DFT results

## release of chd from adsorbed Ru(chd)(CO)3 to give adsorbed Ru(CO)3, with the chd staying adsorbed, on Ru(10-15), chd: 1,3-cyclohexadiene
harmonic transition-state theory on RPBE//rev-vdW-DF2 results
remark: the barrier may be far too high, as the path may not begin at the reactant's lowest pose; it probably has a faster way to split; DFT didn't follow the whole path
log10 of the forward rate constant in s⁻¹ at 200 °C: -1.9
log10 of the forward rate constant in s⁻¹ at 300 °C: 0.5
log10 of the forward rate constant in s⁻¹ at 400 °C: 2.2

## reaction Ti(CH3CH(CH3)O)4* → Ti(CH3CH(CH3)O)3(CH3C(CH3)O)* + H* on Si-terminated C54-TiSi2(111) precovered with 17.6 Ti per nm², in-plane cell area 1.82 nm²
harmonic transition-state theory on optB88-vdW//rev-vdW-DF2 results
remark: the same calculation in rev-vdW-DF2 missed its lab check on clean surfaces' barriers; an adsorbed state may be short-lived; the surface itself rearranges; only an estimate, as no saddle converged; may be too fast, as any rise to the separated fragments isn't counted
log10 of the forward rate constant in s⁻¹ at 200 °C: 8.9
log10 of the forward rate constant in s⁻¹ at 300 °C: 9.5
log10 of the forward rate constant in s⁻¹ at 400 °C: 9.9

## scission of surface-bound CNH into surface-bound NH and a carbon adatom on the Al termination of Ni2Al3(10-11)
harmonic transition-state theory on r²SCAN+rVV10//rev-vdW-DF2 results
remark: the same calculation in rev-vdW-DF2 missed its lab check on barriers
log10 of the forward rate constant in s⁻¹ at 200 °C: 1.5
log10 of the forward rate constant in s⁻¹ at 300 °C: 3.5
log10 of the forward rate constant in s⁻¹ at 400 °C: 5.0
log10 of the backward rate constant in site⁻¹ s⁻¹ at 300 °C and unit coverages: -12.2

## conversion of the ring species cyclo[CH2CH2CH2CH2CH2CH2CHCH]* to cyclo[CH2CH2CH2CHCH2CH2CHCH]* with release of H* onto Ir(100)
harmonic transition-state theory on optB88-vdW//rev-vdW-DF2 results
remark: the same calculation in rev-vdW-DF2 missed its lab check on barriers
log10 of the forward rate constant in s⁻¹ at 200 °C: 6.2
log10 of the forward rate constant in s⁻¹ at 300 °C: 7.3
log10 of the forward rate constant in s⁻¹ at 400 °C: 8.0
log10 of the backward rate constant in site⁻¹ s⁻¹ at 300 °C and unit coverages: 5.7
log10 of the reactive uptake coefficient per gas-surface collision at T = 300 °C: 0.0

## AlH(CH3)2Cl* → AlH(CH3)2* + Cl* step on the (001) face of Al/Cu-terminated η2-CuAl, indexed with b < c < a
harmonic transition-state theory on optB88-vdW//rev-vdW-DF2 results
remark: the same calculation in rev-vdW-DF2 missed its lab check on barriers
log10 of the forward rate constant in s⁻¹ at 200 °C: 7.9
log10 of the forward rate constant in s⁻¹ at 300 °C: 8.5
log10 of the forward rate constant in s⁻¹ at 400 °C: 8.9
log10 of the backward rate constant in site⁻¹ s⁻¹ at 300 °C and unit coverages: 9.5

## the reaction CH3CH2CH* → CH3CH2C* + H* on Si-terminated HfSi(210) (axes b < c < a)
harmonic transition-state theory on rev-vdW-DF2 results
remark: this method missed its lab check on barriers
log10 of the forward rate constant in s⁻¹ at 200 °C: 3.3
log10 of the forward rate constant in s⁻¹ at 300 °C: 5.0
log10 of the forward rate constant in s⁻¹ at 400 °C: 6.3
log10 of the backward rate constant in site⁻¹ s⁻¹ at 300 °C and unit coverages: 7.3

## the reaction SiCl2* → SiCl* + Cl* on Rh(100)
harmonic transition-state theory on r²SCAN+rVV10//rev-vdW-DF2 results
remark: the same calculation in rev-vdW-DF2 missed its lab check on barriers; the saddle is mainly another motion than the bond's breaking
log10 of the forward rate constant in s⁻¹ at 200 °C: 10.7
log10 of the forward rate constant in s⁻¹ at 300 °C: 11.0
log10 of the forward rate constant in s⁻¹ at 400 °C: 11.2
log10 of the backward rate constant in site⁻¹ s⁻¹ at 300 °C and unit coverages: -2.3
log10 of the reactive uptake coefficient per gas-surface collision at T = 300 °C: 0.0

## the reaction MoI* → Mo* + I* on Mo/Si-terminated tetragonal MoSi2(110)
harmonic transition-state theory on optB88-vdW//rev-vdW-DF2 results
remark: the same calculation in rev-vdW-DF2 missed its lab check on barriers
log10 of the forward rate constant in s⁻¹ at 200 °C: 5.4
log10 of the forward rate constant in s⁻¹ at 300 °C: 6.7
log10 of the forward rate constant in s⁻¹ at 400 °C: 7.6
log10 of the backward rate constant in site⁻¹ s⁻¹ at 300 °C and unit coverages: 11.4

## Si3H8* → SiH3SiH2SiH2* + H* over Ni/Si-terminated NiSi(111) carrying 1.9 dmap/nm², 1.54 nm² cell, dmap: 1-dimethylamino-2-propoxide
harmonic transition-state theory on optB88-vdW//rev-vdW-DF2 results
remark: the same calculation in rev-vdW-DF2 missed its lab check on clean surfaces' barriers; an adsorbed state may be short-lived; it may split as it lands; the layer has a lower arrangement that the search missed; getting through the layer probably has a higher barrier; no saddle, as the path falls straight to the products
log10 of the forward rate constant in s⁻¹ at 200 °C: 7.3
log10 of the forward rate constant in s⁻¹ at 300 °C: 8.0
log10 of the forward rate constant in s⁻¹ at 400 °C: 8.5

## reaction Cu(hfac)(cod)* + H* → Cu(cod)* + Hhfac* on Al/Cu-terminated θ-CuAl2(101), Hhfac: hexafluoroacetylacetone (enol), cod: 1,5-cyclooctadiene, hfac: hexafluoroacetylacetonate
harmonic transition-state theory on RPBE//rev-vdW-DF2 results
remark: the saddle is only one stage's, and another may be higher; a lower path, on which other bonds change too, may exist; a much lower path may exist; DFT didn't follow the whole path
log10 k_fwd (s⁻¹ per site, unit coverages) at 200 °C: -15.0
log10 k_fwd (s⁻¹ per site, unit coverages) at 300 °C: -10.2
log10 k_fwd (s⁻¹ per site, unit coverages) at 400 °C: -6.8
log10 of the backward rate constant in site⁻¹ s⁻¹ at 300 °C and unit coverages: -10.5

## W(110) surface reaction step WOF4(s) + Si(CH3)3(s) → WOF3(s) + SiF(CH3)3(s), with (s) denoting an adsorbed surface species
harmonic transition-state theory on r²SCAN+rVV10//rev-vdW-DF2 results
remark: the same calculation in rev-vdW-DF2 missed its lab check on barriers; the path may rise further; a lower minimum lies just before the saddle; only an estimate, as no saddle converged; further bonds break past the saddle
log10 k_fwd (s⁻¹ per site, unit coverages) at 200 °C: -0.3
log10 k_fwd (s⁻¹ per site, unit coverages) at 300 °C: 2.0
log10 k_fwd (s⁻¹ per site, unit coverages) at 400 °C: 3.6

## surface dissociation step HfBr4* + * → HfBr3* + Br* on Hf/N-terminated HfN(100)
harmonic transition-state theory on RPBE//rev-vdW-DF2 results
log10 of the forward rate constant in s⁻¹ at 200 °C: 3.2
log10 of the forward rate constant in s⁻¹ at 300 °C: 4.9
log10 of the forward rate constant in s⁻¹ at 400 °C: 6.1
log10 of the backward rate constant in site⁻¹ s⁻¹ at 300 °C and unit coverages: 7.3
log10 of the reactive uptake coefficient per gas-surface collision at T = 300 °C: 0.0

## reaction Ni(CH2CHCH2)(Cp)* → Ni(cyclo[CCHCHCHCH])(CH2CHCH2)* + H* on Al-terminated NiAl(100)
harmonic transition-state theory on rev-vdW-DF2 results
remark: this method missed its lab check on barriers
log10 of the forward rate constant in s⁻¹ at 200 °C: 1.2
log10 of the forward rate constant in s⁻¹ at 300 °C: 3.3
log10 of the forward rate constant in s⁻¹ at 400 °C: 4.8
log10 of the reactive uptake coefficient per gas-surface collision at T = 300 °C: 0.0

## cyclo[C(CH3)(NCH3)N(CH3)SiH]* → SiHN(C(CH3)(NCH3))(CH3)* on Ni(111)
harmonic transition-state theory on RPBE//rev-vdW-DF2 results
log10 of the forward rate constant in s⁻¹ at 200 °C: 8.1
log10 of the forward rate constant in s⁻¹ at 300 °C: 8.8
log10 of the forward rate constant in s⁻¹ at 400 °C: 9.4
300 °C reverse rate constant, log10(k/s⁻¹): 1.2

## CF3(ads) → CF2(ads) + F(ads) on the Pt(111) surface
harmonic transition-state theory on optB88-vdW//rev-vdW-DF2 results
remark: the same calculation in rev-vdW-DF2 missed its lab check on barriers
log10 of the forward rate constant in s⁻¹ at 200 °C: 4.3
log10 of the forward rate constant in s⁻¹ at 300 °C: 5.8
log10 of the forward rate constant in s⁻¹ at 400 °C: 6.8
log10 of the backward rate constant in site⁻¹ s⁻¹ at 300 °C and unit coverages: 11.3

## the reaction SiI4* → SiI3* + I* on Co/Si-terminated CoSi2(110)
harmonic transition-state theory on rev-vdW-DF2 results
remark: this method missed its lab check on barriers
log10 of the forward rate constant in s⁻¹ at 200 °C: 12.1
log10 of the forward rate constant in s⁻¹ at 300 °C: 12.2
log10 of the forward rate constant in s⁻¹ at 400 °C: 12.3
log10 of the backward rate constant in site⁻¹ s⁻¹ at 300 °C and unit coverages: -0.9
log10 of the reactive uptake coefficient per gas-surface collision at T = 300 °C: 0.0

## NH3* → NH2* + H* step on Al-terminated D0₂₃-ZrAl3(110)
harmonic transition-state theory on rev-vdW-DF2 results
remark: this method missed its lab check on barriers
log10 of the forward rate constant in s⁻¹ at 200 °C: 3.7
log10 of the forward rate constant in s⁻¹ at 300 °C: 5.2
log10 of the forward rate constant in s⁻¹ at 400 °C: 6.3
log10 of the backward rate constant in site⁻¹ s⁻¹ at 300 °C and unit coverages: -2.3
log10 of the reactive uptake coefficient per gas-surface collision at T = 300 °C: -2.3

## Ta(HI)(NH)I4(ads) → Ta(NH)I4(ads) + HI(ads) on ε-TaN(10-11) (N termination)
harmonic transition-state theory on RPBE//rev-vdW-DF2 results
remark: further bonds break past the saddle
log10 of the forward rate constant in s⁻¹ at 200 °C: 11.9
log10 of the forward rate constant in s⁻¹ at 300 °C: 12.0
log10 of the forward rate constant in s⁻¹ at 400 °C: 12.0

## Si2Cl6* → SiCl2SiCl3* + Cl* on Co/Si-terminated CoSi(100) with 6.8 Cl/nm² preadsorbed, in-plane cell area 1.17 nm²
harmonic transition-state theory on RPBE//rev-vdW-DF2 results
remark: may be too fast, as any rise to the separated fragments isn't counted; the reactant is unbound in this method, so this means little
log10 of the forward rate constant in s⁻¹ at 200 °C: -31.7
log10 of the forward rate constant in s⁻¹ at 300 °C: -24.2
log10 of the forward rate constant in s⁻¹ at 400 °C: -19.0

## dissociation of N(CH3)2* into CH3NCH2* and H* on the Si-terminated Mo3Si(110) surface precovered with 11.8 Si atoms/nm², in-plane cell area 1.35 nm²
harmonic transition-state theory on optB88-vdW//rev-vdW-DF2 results
remark: the same calculation in rev-vdW-DF2 missed its lab check on clean surfaces' barriers; the surface itself rearranges; the barrier may be too low, as DFT didn't follow the whole path
log10 of the forward rate constant in s⁻¹ at 200 °C: -2.1
log10 of the forward rate constant in s⁻¹ at 300 °C: 0.4
log10 of the forward rate constant in s⁻¹ at 400 °C: 2.2
log10 of the backward rate constant in site⁻¹ s⁻¹ at 300 °C and unit coverages: 1.8

## the reaction CH2C(O)CHC(CH)O* → CH2CCHC(CH)O* + O* on Al/Ru-terminated RuAl(110)
harmonic transition-state theory on rev-vdW-DF2 results
remark: this method missed its lab check on barriers
log10 of the forward rate constant in s⁻¹ at 200 °C: 4.6
log10 of the forward rate constant in s⁻¹ at 300 °C: 6.1
log10 of the forward rate constant in s⁻¹ at 400 °C: 7.1
log10 of the backward rate constant in site⁻¹ s⁻¹ at 300 °C and unit coverages: 2.3

## elementary step MoO2I2* → MoO2I* + I* on O-covered Mo(321) with 10.8 preadsorbed O atoms per nm², in-plane cell area 1.11 nm²
harmonic transition-state theory on optB88-vdW//rev-vdW-DF2 results
remark: the same calculation in rev-vdW-DF2 missed its lab check on clean surfaces' barriers; the layer rearranges into a higher form than its reference, and a lower one may exist; it may split as it lands; may be too fast, as any rise to the separated fragments isn't counted
log10 of the forward rate constant in s⁻¹ at 200 °C: 8.6
log10 of the forward rate constant in s⁻¹ at 300 °C: 9.3
log10 of the forward rate constant in s⁻¹ at 400 °C: 9.8